Simulation summary

When a complex of a H interstitial defect and a H interstitial defect in hexagonal GeO$_2$ (charge +1, spin 1/2, about C1 symmetry, nucleus: Ge with 4 O at 1.73 to 1.74 Å, 3.3 Å from the atom with the most spin) is calculated with DD-PBE0 on HSE06 geometries (remark: this charge is never the stable one), the ⁷³Ge quadrupolar coupling constant is 10.3 MHz and the net spin within the atom's Voronoi cell is 0.014 electrons.